First-principles data

Task: estimate the r2SCAN+U result for LiNiAsO4 (space group Imma).
Answer: nearest-neighbour bond length d(As–O) 1.69 Å, nearest-neighbour bond length d(Li–O) 2.06 Å and nearest-neighbour bond length d(Ni–O) 2.06 Å

Q: What does r2SCAN give for Rb2BaOsO6 (space group R-3)?
A: The O 2p orbital occupancy per atom is 4.9 and the VBM-referenced center of mass of the occupied O 2p partial DOS is -1.86 eV.